DFT results

formula	case	theory	remark	result
bare W(110) surface	reaction HfCp(NMe2)3 → C11H22HfN3* + H* (by C-H scission; HfCp(NMe2)3 = (cyclopentadienyl)tris(dimethylamido)hafnium) at a full inhibitor layer of (dimethylamino)dimethyl(octyl)silane (bound by SiMe2(nOct)(NMe2) → SiC11H26N* + CH3*; 1.3 per nm²), less one molecule per cell,, slab cell with a surface area of 1.48 nm²	r2SCAN+rVV10	the inhibitors move aside, over an unknown barrier	C–H distance of the forming or breaking bond in the activated complex 1.58 Å; H–W distance of the forming or breaking bond in the activated complex 1.83 Å; C–W distance of the forming or breaking bond in the activated complex 2.42 Å
bare Cu(111) surface	bis(acetylacetonato)dicarbonylruthenium adsorbed on a full inhibitor layer of aniline (bound by aniline → C6H6N* + ½ H2; 5.4 per nm²), less one molecule per cell,, surface cell area 1.48 nm², p = 10 Pa	transition-state theory on optB88-vdW//r2SCAN+rVV10	not checked against measurements; with estimated vibrations	log10 θ_mol,eq (fractional, non-reactive) at 250 °C -8.2
amorphous SiO2 with 4.1 OH per nm²	HfCl4 adsorbed on a full inhibitor layer of phenol (bound by phenol + OH* → C6H5O* + H2O; 4.1 per nm²), 1.45 nm² cell	transition-state theory on rev-vdW-DF2//r2SCAN+rVV10	not checked against measurements; one patch of a glass that a learned potential made; the slab has a lower form; with estimated vibrations	common logarithm of k_des in s⁻¹ for the molecularly adsorbed species leaving intact at 150 °C 12.3
pristine (100) surface of TiN	(1,3-cyclohexadiene)(p-cymene)ruthenium adsorbed on a full inhibitor layer of aniline (bound by aniline → C6H6N* + ½ H2; 4.5 per nm²), less one molecule per cell,, surface cell area 1.78 nm², p = 10 Pa	transition-state theory on rev-vdW-DF2//r2SCAN+rVV10	not checked against measurements; its electronic state is in doubt; with estimated vibrations	log10 θ_mol,eq (fractional, non-reactive) at 250 °C -8.0
amorphous HfO2 film surface with an areal OH density of 6.7/nm²	reaction O-H* + HfCl4 → O-HfCl3* + HCl at a full inhibitor layer of trichloro(propyl)silane (bound by Si(nPr)Cl3 + H* → SiC3H7Cl2* + HCl; 2.5 per nm²), less one molecule per cell,, slab cell with a surface area of 1.19 nm²	optB88-vdW//r2SCAN+rVV10	not checked against measurements; one patch of a glass that a learned potential made	transition-state energy relative to the separated reactants -0.92 eV; activation barrier relative to the adsorbed state 0.88 eV; E_TS(inhibited) − E_TS(uninhibited), each at its best site 0.57 eV; reaction energy to the adsorbed products, relative to the separated reactants -1.24 eV; overall reaction energy, separated reactants to separated products -0.91 eV
bare Ru(0001)	reaction [C5H6O2]H* + CoCp2 → [C5H6O2]Co(C5H5)* + CpH (CoCp2 = bis(cyclopentadienyl)cobalt) at a full inhibitor layer of acetylacetone (enol) (bound by Hacac → C5H7O2* + ½ H2; 2.5 per nm²), 1.57 nm² cell, gas at 10 Pa	transition-state theory on r2SCAN+rVV10	not checked against measurements; with estimated vibrations	log10 of the prefactor of the reaction from the adsorbed state in s⁻¹ at 250 °C 11.7; decadic logarithm of the rate coefficient in s⁻¹ for reaction out of the adsorbed state at 250 °C -6.1
Cu2O(100) with a bridging-OH density of 5.6 nm⁻² (copper native-oxide model), holding the O-MoOCl3* left when MoOCl4 reacts with O-H* and releases HCl	reaction MoOCl3* + H2 → MoHCl3(OH)*, surface cell area 1.43 nm², p = 10 Pa	transition-state theory on HSE06-D3(BJ)//r2SCAN+rVV10	not checked against measurements; its electronic state is in doubt; the precursor's own reaction is doubtful; with estimated vibrations	decadic logarithm of the rate coefficient in s⁻¹ for reaction out of the adsorbed state at 250 °C -6.6
amorphous Si3N4 with surface densities of 4.3 NH2 and 4.3 NH per nm²	reaction N-H* + Hf(NMe2)4 → N-Hf(NMe2)3* + HNMe2 (Hf(NMe2)4 = tetrakis(dimethylamido)hafnium) at a full inhibitor layer of (3-aminopropyl)triethoxysilane (bound by APTES → SiC9H22NO3* + H*; 1.7 per nm²), less one molecule per cell,, surface cell area 1.16 nm², p = 10 Pa	transition-state theory on ωB97M-V//r2SCAN+rVV10	not checked against measurements; its edge-sharing tetrahedra may be unusually reactive; one patch of a glass that a learned potential made; the slab has a lower form; with estimated vibrations	Arrhenius activation energy for reaction from the adsorbed state (250 °C) 0.43 eV; decadic logarithm of the rate coefficient in s⁻¹ for reaction out of the adsorbed state at 250 °C 8.9; log10 of the rate constant of the reverse reaction in s⁻¹ at 250 °C 9.9; log10 of the reaction probability at 250 °C -4.1
bare Mo(110) surface	reaction C4H11OSi* → CH3* + C3H8OSi* at a full inhibitor layer of methoxytrimethylsilane (bound by SiMe3(OMe) → SiC4H11O* + ½ H2; 2.6 per nm²), slab cell with a surface area of 1.54 nm²	transition-state theory on r2SCAN+rVV10	this method missed its lab check on layers' densities and losses; a higher saddle may lie on the way; other bonds change too; the products may lie far above their lowest places; with estimated vibrations	log10 of the rate constant of the reverse reaction in s⁻¹ at 250 °C 6.5